According to HSE06 ΔSCF, an O atom (bonded to 1 H at 0.98 Å, 1 Ga at 1.85 Å and 1 In at 2.29 Å; bonded to the added H; 2.0 Å into the amorphous InGaZnO4 from the interface) at an O vacancy with added H (charge +3; 1.2 Å into the amorphous InGaZnO4 from the interface) in a stack of amorphous InGaZnO4 capped with amorphous SiO2 (remark: atoms' shifts narrowly missed their lab check; one small model of the interface; includes a wider rearrangement of the stack; atoms move off their sites; the passivant doesn't stay bonded at the defect) has a core-level O 1s binding-energy shift (relative to the mean line inside the amorphous InGaZnO4 without the defect) of 1.84 eV. At the HSE06 ΔSCF on r2SCAN+rVV10 geometries level, an O atom (in C2F3O2; bonded to C, and to Si of the surface) of the adsorbed product of the step OH* + CF3COOH → O2CCF3* + H2O on α-cristobalite SiO2(101) with 4.9 single silanols per nm² (coverage 0.61 per nm²) (remark: not checked against measurements; the product may have lower forms) shows a core-level O 1s binding-energy shift (relative to O bonded to C in gaseous CF3COOH) of 0.07 eV. According to HSE06 ΔSCF on r2SCAN geometries, an O atom (neighbours Ga at 1.79 Å (which has 4 O), Zn at 1.86 Å (4 O), Zn at 1.95 Å (3 O); 2.41 Å from the defect) at an O vacancy holding two H (charge 0; as two H on metals; the missing O was bonded to 1 In, 1 Ga and 2 Zn; nearest metals In at 1.9 Å, Zn at 2.4 Å, Zn at 2.4 Å, Ga at 2.7 Å and Zn at 3.4 Å) in a-InGaZnO (In:Ga:Zn = 1:1:2) (remark: not checked against measurements; a learned potential made the glass; includes a lasting rearrangement of the glass) has a core-level O 1s binding-energy shift (relative to its element's mean in the defect-free film) of 0.26 eV. According to PBEsol ΔSCF on r2SCAN geometries, an O atom (bonded to 2 Al at 1.84 to 1.85 Å and 1 W at 2.17 Å; 3.1 Å from the defect's centre; 2.2 Å into the amorphous Al2O3 from the electrode's outer plane) at Al on W's site (in the electrode's outer plane) in a stack of a-Al2O3 between two W(110) contacts (6.2 extra O/nm²) (remark: atoms' shifts narrowly missed their lab check; one small model of the interface; the stack has a lower, rebuilt form; includes a wider rearrangement of the stack; the shift's zero is unsure by a few tenths of an eV) has a core-level O 1s binding-energy shift (relative to the mean line 3 to 5.5 Å from the metal in the amorphous Al2O3 without the defect) of -1.36 eV, an initial-state part of the O 1s shift (relative to the mean line 3 to 5.5 Å from the metal in the amorphous Al2O3 without the defect) of -0.31 eV and a final-state (screening) part of the O 1s shift (relative to the mean line 3 to 5.5 Å from the metal in the amorphous Al2O3 without the defect) of -1.05 eV. At the PBEsol ΔSCF on r2SCAN geometries level, the point defect Al_Zn in InGaZnO4 (P2/m) (Ga and Zn ordered in rows, charge +1, atom: O with 1 Al at 1.83 Å and 2 Ga at 1.96 to 1.97 Å, 1.8 Å from the defect) (remark: such values missed their lab check) shows a core-level O 1s binding-energy shift (relative to the same site in the perfect crystal) of 0.70 eV and a core-level O 1s binding-energy shift (relative to the mean over O's sites in the perfect crystal) of 0.96 eV. At the r2SCAN ΔSCF level, an O atom (bonded to 2 Hf at 2.18 to 2.22 Å and 2 Mo at 2.19 to 2.25 Å; 1.7 Å into the monoclinic HfO2(010) from the electrode's outer plane) in a stack of Mo(110)/m-HfO2(010)/Mo(110) stack with 5.6 extra O atoms per nm² (remark: atoms' shifts narrowly missed their lab check; one small model of the interface; the shift's zero is unsure by a few tenths of an eV) shows a core-level O 1s binding-energy shift (relative to the mean line 3 to 5.5 Å from the metal in the monoclinic HfO2(010)) of -0.45 eV. At the PBEsol ΔSCF on r2SCAN+rVV10 geometries level, an O atom (in C2H3O2; bonded to C, and to Hf of the surface) of reacted acetic acid (split into C2H3O2 (on Hf) and H (on O)) on hydroxylated m-HfO2(001) at a bridging OH coverage of 7.6 nm⁻² (θ = 0.95 nm⁻²) (remark: not checked against measurements; other products may be lower) shows a core-level O 1s binding-energy shift (relative to O bonded to C in gaseous AcOH) of -1.43 eV. According to PBEsol ΔSCF on HSE06 geometries, an O atom (bonded to 1 H at 0.97 Å and 2 Hf at 2.23 to 2.25 Å; bonded to the added H; at the interface) at interstitial H (charge +1; 0.4 Å into the amorphous HfO2 from the interface) in a stack of amorphous HfO2 on amorphous InGaZnO4 (remark: atoms' shifts narrowly missed their lab check; one small model of the interface; includes a wider rearrangement of the stack) has a core-level O 1s binding-energy shift (relative to the mean line inside the amorphous InGaZnO4 without the defect) of 0.81 eV, an initial-state part of the O 1s shift (relative to the mean line inside the amorphous InGaZnO4 without the defect) of 0.00 eV and a final-state (screening) part of the O 1s shift (relative to the mean line inside the amorphous InGaZnO4 without the defect) of 0.81 eV. At the r2SCAN ΔSCF on HSE06 geometries level, an O atom (bonded to 1 Al at 1.82 Å and 2 Ga at 1.84 to 1.89 Å; 0.3 Å into the amorphous InGaZnO4 from the interface) in a stack of amorphous InGaZnO4 capped with amorphous Al2O3 (remark: atoms' shifts narrowly missed their lab check; one small model of the interface) shows a core-level O 1s binding-energy shift (relative to the mean line inside the amorphous InGaZnO4) of 0.05 eV. At the r2SCAN ΔSCF level, an O atom (neighbours Zn at 1.95 Å (which has 4 O), Zn at 1.97 Å (4 O), In at 2.17 Å (6 O), In at 2.19 Å (5 O); 2.5 Å from the defect) at interstitial H (charge -1; as H on metal; nearest metals Zn at 1.8 Å, Zn at 1.9 Å, In at 2.1 Å, Zn at 2.9 Å and Zn at 3.0 Å) in amorphous indium-zinc oxide (1:3 In:Zn) (remark: not checked against measurements; a learned potential made the glass; usually not the lowest form at this charge; without the cell's charged background, about 0.2 eV higher per unit of positive charge) shows a core-level O 1s binding-energy shift (relative to its element's mean in the defect-free film) of -0.37 eV. According to r2SCAN ΔSCF, an O atom (of a hydroxyl; neighbours In at 2.14 Å (which has 5 O), In at 2.20 Å (6 O), In at 2.60 Å (5 O); H at 1.000 Å; 1.0 Å from the defect) at an O vacancy holding two H (charge +2; as one H on metal and a hydroxyl; the missing O was bonded to 3 In and 1 Zn; nearest metals In at 2.1 Å, In at 2.1 Å, In at 2.6 Å, Zn at 2.7 Å and In at 3.6 Å) in amorphous In-Ga-Zn oxide (In:Ga:Zn = 5:1:3) (remark: a learned potential made the glass; includes a lasting rearrangement of the glass; without the cell's charged background, about 0.2 eV higher per unit of positive charge) has a core-level O 1s binding-energy shift (relative to its element's mean in the defect-free film) of 0.97 eV. According to HSE06 ΔSCF, an O atom (bonded to 1 Si at 1.65 Å and 2 Zn at 2.05 to 2.09 Å; bonded to the added Si; 1.5 Å into the amorphous InGaZn4O7 from the interface) at Si on Zn's site with added H (charge +3; 2.3 Å into the amorphous InGaZn4O7 from the interface) in a stack of amorphous InGaZn4O7 capped with amorphous Al2O3 (remark: atoms' shifts narrowly missed their lab check; one small model of the interface; includes a wider rearrangement of the stack) has a core-level O 1s binding-energy shift (relative to the mean line inside the amorphous InGaZn4O7 without the defect) of 1.62 eV. According to RPBE ΔSCF on r2SCAN+rVV10 geometries, an O atom (in CHOS; bonded to C) of reacted COS (turned into CHOS (with H from the slab, on Ru)) on Ru(0001)-(1×1)-H with H in all fcc hollows (θ = 0.99 nm⁻²) (remark: not checked against measurements; other products may be lower; a charge-transfer final state, so the main line may lie higher) has a core-level O 1s binding-energy shift (relative to O bonded to C in gaseous COS, after adding the adsorbate-free surface's work function) of -4.17 eV. At the r2SCAN ΔSCF level, the point defect Ge_Mg in periclase (MgO) (charge +2, atom: O with 1 Ge at 1.94 Å and 5 Mg at 2.14 to 2.33 Å, 1.9 Å from the defect) (remark: such values missed their lab check) shows a core-level O 1s binding-energy shift (relative to the perfect crystal) of 1.55 eV, an initial-state part of the O 1s shift (relative to the perfect crystal) of 1.83 eV and a final-state (screening) part of the O 1s shift (relative to the perfect crystal) of -0.28 eV. At the HSE06 ΔSCF on r2SCAN geometries level, an O atom (neighbours Zn at 1.91 Å (which has 4 O), Zn at 1.93 Å (4 O), Zn at 2.01 Å (4 O), Ga at 2.23 Å (5 O)) in amorphous In-Ga-Zn oxide (In:Ga:Zn = 1:3:2) (defect-free, quenched sample 5) (remark: not checked against measurements; a learned potential made the glass) shows a core-level O 1s binding-energy shift (relative to its element's mean in the defect-free film) of -0.54 eV. According to r2SCAN ΔSCF, an O atom (neighbours Ga at 1.83 Å (which has 5 O), Ga at 1.89 Å (4 O), Ga at 1.99 Å (6 O)) in amorphous In-Ga oxide (In:Ga = 1:5) (defect-free, quenched sample 2) (remark: not checked against measurements; a learned potential made the glass) has a core-level O 1s binding-energy shift (relative to its element's mean in the defect-free film) of -0.34 eV. At the PBEsol ΔSCF on HSE06 geometries level, an O atom (bonded to 3 Al at 1.77 to 2.08 Å; 3.0 Å from the defect's centre; 3.4 Å into the amorphous Al2O3 from the interface at the Ga face (0001) of GaN) at an O vacancy (charge +2; 0.8 Å into the amorphous Al2O3 from the interface at the Ga face (0001) of GaN) in a stack of Al2O3 on GaN(0001) (remark: atoms' shifts narrowly missed their lab check; one small model of the interface; the glass has partly ordered; includes a wider rearrangement of the stack) shows a core-level O 1s binding-energy shift (relative to the mean line inside the amorphous Al2O3 without the defect) of 0.09 eV, an initial-state part of the O 1s shift (relative to the mean line inside the amorphous Al2O3 without the defect) of 0.55 eV and a final-state (screening) part of the O 1s shift (relative to the mean line inside the amorphous Al2O3 without the defect) of -0.46 eV. According to LAK ΔSCF on r2SCAN geometries, an O atom (neighbours In at 2.06 Å (which has 4 O), Ga at 2.14 Å (5 O), In at 2.19 Å (5 O), Zn at 2.28 Å (5 O); 2.59 Å from the defect) at an O vacancy (charge +2; the missing O was bonded to 3 In and 1 Ga; nearest metals In at 2.2 Å, In at 2.4 Å, Ga at 2.6 Å, In at 2.8 Å and In at 3.8 Å) in amorphous In-Ga-Zn oxide (In:Ga:Zn = 4:1:1) (remark: not checked against measurements; a learned potential made the glass; without the cell's charged background, about 0.2 eV higher per unit of positive charge) has a core-level O 1s binding-energy shift (relative to its element's mean in the defect-free film) of 0.69 eV. At the LAK ΔSCF on r2SCAN geometries level, an O atom (neighbours Ga at 1.89 Å (which has 4 O), Zn at 2.04 Å (4 O), In at 2.13 Å (6 O), In at 2.44 Å (6 O)) in a-InGaZnO (In:Ga:Zn = 5:1:6) (defect-free, melt-quenched sample 1) (remark: not checked against measurements; a learned potential made the glass) shows a core-level O 1s binding-energy shift (relative to its element's mean in the defect-free film) of 0.50 eV. According to PBEsol ΔSCF on HSE06 geometries, an O atom (bonded to 1 Ga at 1.77 Å and 1 Hf at 1.93 Å with an angle of 137°; 1.0 Å into the amorphous HfO2 from the interface) in a stack of HfO2 film on the Ga-terminated GaAs(001) substrate (remark: atoms' shifts narrowly missed their lab check; one small model of the interface) has a core-level O 1s binding-energy shift (relative to the mean line inside the amorphous HfO2) of -0.76 eV, an initial-state part of the O 1s shift (relative to the mean line inside the amorphous HfO2) of -0.52 eV and a final-state (screening) part of the O 1s shift (relative to the mean line inside the amorphous HfO2) of -0.24 eV. At the PBEsol ΔSCF on HSE06 geometries level, an O atom (bonded to 1 Al at 1.78 Å, 1 Ga at 1.86 Å and 1 In at 2.14 Å; 0.3 Å into the In0.5Ga0.5As from the interface) in a stack of Al2O3 on cation-terminated In0.5Ga0.5As(001) (remark: atoms' shifts narrowly missed their lab check; one small model of the interface; the alloy is an ordered stand-in; includes this model's interface dipole) shows a core-level O 1s binding-energy shift (relative to the mean line inside the amorphous Al2O3) of -1.18 eV, an initial-state part of the O 1s shift (relative to the mean line inside the amorphous Al2O3) of 0.02 eV and a final-state (screening) part of the O 1s shift (relative to the mean line inside the amorphous Al2O3) of -1.20 eV. According to HSE06 ΔSCF on r2SCAN+rVV10 geometries, an O atom (in Cl2MoO; bonded to Mo, and to Si of the surface) of reacted MoOCl4 (split into Cl2MoO (on Si) and 2 × Cl (on Si)) on p(2×2) asymmetric-dimer reconstruction of clean Si(100) (θ = 0.85 nm⁻²) (remark: not checked against measurements; other products may be lower; less sure, as electrons probably drifted into a level that the hole pulls down) has a core-level O 1s binding-energy shift (relative to O bonded to Mo in gaseous MoOCl4) of -2.92 eV. At the HSE06 ΔSCF level, an O atom (bonded to 1 Si at 1.57 Å and 1 La at 2.34 Å with an angle of 120°; 1.3 Å into the amorphous SiO2 from the interface) in a stack of amorphous SiO2 capped with amorphous La2O3 (remark: atoms' shifts narrowly missed their lab check; one small model of the interface; includes this model's interface dipole) shows a core-level O 1s binding-energy shift (relative to the mean line inside the amorphous La2O3) of 0.85 eV. According to HSE06 ΔSCF on r2SCAN geometries, the In_Sn-F_O associate in tetragonal rutile SnO2 (charge 0, atom: O with 2 Sn at 2.02 to 2.04 Å and 1 In at 2.14 Å, 2.1 Å from the defect) (remark: such values missed their lab check) has a core-level O 1s binding-energy shift (relative to the perfect crystal) of -0.46 eV.